neodymium-doped wurtzite GaN (25% of cation sites), stress-free, one quasi-random Ga36Nd12N48 cell by r2SCAN+rVV10 => average volume per cation 26.28 Å3, c/a 1.596, mean u parameter 0.3830
low-cristobalite SiO2 (101) facet terminated by single silanols at 4.9/nm², C atom (bonded to 3 H and Al; one of 2 alike) of intact adsorbed AlMe2(OiPr), coverage 0.61 per nm² by r2SCAN ΔSCF on r2SCAN+rVV10 geometries (remark: its lab check passed, but had no case like this) => E_B(C 1s) (adsorbate-free surface E_vac = 0, calibrated to one experimental line) 288.58 eV
wurtzite ZnO (P63mc), N on O's site next to interstitial H, charge +1, spin 1/2, about Cs symmetry, nucleus: N with 1 H at 1.03 Å and 3 Zn at 1.98 to 2.30 Å, part of the defect and with the most spin by HSE06 => ¹⁴N A-tensor eigenvalue of smallest magnitude -8.81 MHz, ¹⁴N principal hyperfine coupling constant (middle by magnitude) -9.98 MHz, principal ¹⁴N hyperfine coupling constant of largest magnitude 99.2 MHz, part of the ¹⁴N hyperfine constant a_iso due to core-electron spin polarization -36.4 MHz
bare Si(100) in the p(2×2) buckled-dimer reconstruction, N atom (bonded to 2 C and Ta, and to Si of the surface; N-C 1.48 Å, N-Ta 2.47 Å, N-surface Si 1.89 Å) of intact adsorbed Ta(NMe2)5, coverage 0.85 per nm² by PBEsol ΔSCF on r2SCAN+rVV10 geometries (remark: its lab check passed, but had no case like this; partly dissociated, with a bond stretched by over 18%; at best metastable, as a reacted form is lower) => E_B(N 1s) (adsorbate-free surface E_vac = 0, calibrated to one experimental line) 404.69 eV
one Sb atom on a free-standing InSe monolayer missing one Se atom from its upper face by rev-vdW-DF2 on r2SCAN+rVV10 geometries (remark: not checked against measurements; may not be converged) => through-sheet diffusion barrier from above, starting at the landing site 2.64 eV, penetration barrier from below, relative to the landing site 0.63 eV
V_O near the a-HfO2/a-InGaZn4O7 interface, 6.7 Å into the amorphous InGaZn4O7 from interface 1 by r2SCAN (remark: one site in one model; shallow levels aren't counted; a lower structure may be missing) => Fermi-level-independent charge state in the band gap of amorphous InGaZn4O7 2 e
4H-SiC, Au on the C site, on the 2b site with 4 Si neighbours at a mean 1.88 Å by G₀W₀@r2SCAN + r2SCAN relaxation energies (remark: spin-orbit coupling matters here, and is left out; less sure for a partly filled d or f shell; the host's gap may be too narrow; not converged with the cell's size; not checked against measurements) => double donor level (2+/+) above E_v 1.71 eV, donor level (+/0) above E_v 2.37 eV
the gas-phase protolysis Ga(CH3)3 + H2O2 → Ga(CH3)2(OOH) + CH4 by CCSD(T)//ωB97X-D3(BJ) (remark: the same calculation in ωB97M-V missed its lab check on activation energies; its basis overbinds saddles with such heavy atoms, so the barrier is probably too low) => activation enthalpy ΔH‡ at 298 K for the singlet pathway from isolated reactants 33.3 kJ mol⁻¹
gaseous TaCl4(NHMe), name: tetrachloro(methylamido)tantalum by binary-encounter-Bethe (BEB) theory on Hartree-Fock orbitals with an ωB97M-V threshold (remark: not checked against measurements; Hartree-Fock's electronic state may differ from DFT's) => electron-impact total ionization cross section (TICS) at 12 eV 0.232 Å², electron-impact total ionization cross section (TICS) at 15 eV 1.95 Å², electron-impact total ionization cross section (TICS) at 20 eV 6.81 Å², electron-impact total ionization cross section (TICS) at 30 eV 13.5 Å², electron-impact total ionization cross section (TICS) at 50 eV 19.1 Å², electron-impact total ionization cross section (TICS) at 70 eV 20.3 Å²
Ni_i in CDO (SiCOH), CH3/Si = 2/3, charge +1, mean over cells by r2SCAN (remark: the glass is a bond-switching model) => Bader net charge q_B of Ni at the initial site of the migration path 0.75 e, total magnetic moment in the initial state of migration 1 Bohr magnetons, minimum Ni–neighbour separation at the beginning of the migration path 2.02 Å, E_strain of the glass (initial state of migration) 0.68 eV
a-InGaZnO4 at a low density of 5.24 g/cm³, O atom (bonded to 2 In, 1 Ga and 1 Zn; 2.82 Å from the defect) at interstitial H (charge -1; as a hydroxyl; nearest metals In at 2.6 Å, In at 2.6 Å, Ga at 2.7 Å, Ga at 2.8 Å and In at 2.8 Å) by r2SCAN (remark: not checked against measurements; a learned potential made the glass; metals trap two of the electrons, and in HSE06 such forms are almost never as stable as charge +1; without the cell's charged background, about 0.2 eV higher per unit of positive charge; with the core hole its sign may differ) => initial-state O 1s core-level binding energy shift relative to the O average in the defect-free film 0.41 eV, defect-induced initial-state shift in the O 1s binding energy of the same atom -0.09 eV
dissociation of adsorbed SiH3Br into SiH2Br* and H* on Si-terminated t-WSi2(112) (tetragonal) by harmonic transition-state theory on r2SCAN+rVV10//rev-vdW-DF2 (remark: the same calculation in rev-vdW-DF2 missed its lab check on barriers) => log10(k_1/s⁻¹), forward step, T = 200 °C 7.5, log10(k_1/s⁻¹), forward step, T = 300 °C 8.2, log10(k_1/s⁻¹), forward step, T = 400 °C 8.6, log10(k_rev/s⁻¹) at 300 °C, per site at unit coverages -2.9, log10 of the reaction probability per gas-surface collision at 300 °C -3.8
gaseous SiOF, name: fluorooxosilicon by ωB97M-V//ωB97X-D3(BJ) => positive-ion energy change on relaxing from the neutral's geometry -0.87 eV, energy of the relaxed anion relative to the anion at the neutral geometry -0.31 eV
CCCCC on Ru(10-15) by rev-vdW-DF2 (remark: this method missed its lab check) => formation energy relative to CH4(g) and H2(g) 6.62 eV
Ruddlesden-Popper Sr2TiO4 with 2 Ca for Sr in 4 formula units, lowest arrangement found, stress-free, space group Cm, the ideal Ruddlesden-Popper cell's axes a ≤ b, single domain at 0 K and fixed strain by PBEsol (remark: the same calculation in r2SCAN+rVV10 missed its lab check; a very soft mode makes the permittivity uncertain along one axis; its symmetry isn't settled) => avg. static dielectric constant κ 69.9, static dielectric constant ε_0 in the a direction 85.9, zero-frequency dielectric constant for E ∥ b 103, static k value in the c direction 20.6
pair of neutral La and Hg atoms in vacuum, lowest electronic state found, relative to the separate atoms by scalar-relativistic LDA (remark: not checked against measurements) => pair interaction energy at an interatomic distance of 1.5 Å 41.97 eV, pair interaction energy at an interatomic distance of 1.6 Å 28.43 eV, pair interaction energy at an interatomic distance of 1.8 Å 12.97 eV, pair interaction energy at an interatomic distance of 2 Å 5.628 eV, pair interaction energy at an interatomic distance of 2.2 Å 2.061 eV, pair interaction energy at an interatomic distance of 2.4 Å 0.360 eV
O at the Rh Σ3 (111)[1-10] symmetric tilt GB (fcc), one solute atom per 0.75 nm² by RPBE (remark: the same calculation in r2SCAN missed its lab check) => ΔE_seg for the lowest-energy segregation site, bulk Rh interstitial reference (negative = attractive) -0.03 eV
Si_Ti in a-Ti35Al15N50, mean over sites by r2SCAN (remark: a learned potential made the glass) => Bader charge of Si 2.84 e, volume of the Bader basin of Si 4.6 Å3, local moment on the Si atom 0.0 Bohr magnetons, shortest interatomic distance from Si 1.76 Å
individual Rh atom on free-standing graphene with a pore-6 defect (six atoms of one ring removed) and 6 O substitutionals on the rim sites by rev-vdW-DF2 on r2SCAN+rVV10 geometries (remark: not checked against measurements) => E_b for penetration through the sheet, from the landing site 1.70 eV
amorphous mixed oxide of indium, gallium and zinc in the atomic proportions 4:2:3, In atom (bonded to 5 O; 2.75 Å from the defect) at interstitial H (charge -1; as a hydroxyl; nearest metals Zn at 2.5 Å, In at 2.7 Å, In at 2.7 Å, In at 2.9 Å and Ga at 3.1 Å) by LAK on r2SCAN geometries (remark: such values missed their lab check, which had only other elements; a learned potential made the glass; it may ionize in a larger cell; metals trap two of the electrons, and in HSE06 such forms are almost never as stable as charge +1) => ¹¹⁵In quadrupolar coupling constant C_Q 215 MHz
V_O near the Si4O5N2/Si(001) interface, 4.3 Å into the amorphous Si4O5N2 from interface 1, at a site bonded to 2 Si by HISS (remark: one site in one model; shallow levels aren't counted) => q for all E_F within the Si band gap 0.00 e
gaseous AlI3, name: aluminium triiodide by binary-encounter-Bethe (BEB) theory on Hartree-Fock orbitals with an ωB97M-V threshold (remark: not checked against measurements) => electron-impact total ionization cross section (TICS) at 10 eV 0.0678 Å², electron-impact total ionization cross section (TICS) at 12 eV 1.50 Å², electron-impact total ionization cross section (TICS) at 15 eV 5.14 Å², electron-impact total ionization cross section (TICS) at 20 eV 10.1 Å², electron-impact total ionization cross section (TICS) at 30 eV 15.2 Å², electron-impact total ionization cross section (TICS) at 50 eV 17.9 Å²
gas-phase reaction WO2I2 → WOI2 + O by ωB97M-V//PBE0-D3(BJ) in PySCF (remark: not checked against measurements; unsure, as CCSD(T) disagrees) => bond dissociation enthalpy at 298 K 641.9 kJ mol⁻¹
TiO2 anatase, (001) film at +3% biaxial strain, space group P41212, the ideal anatase cell's axes a ≤ b by PBEsol (remark: the same calculation in PBEsol on the r2SCAN+rVV10 structure missed its lab check) => ε_∞,aa 6.70, clamped-ion permittivity along the b axis 6.70, ε_∞ along c 6.42